- HfTaC2 in R-3m: PBEsol 300 K nanowire resistivity for a square cross section 8 nm on a side 27.9 μΩ·cm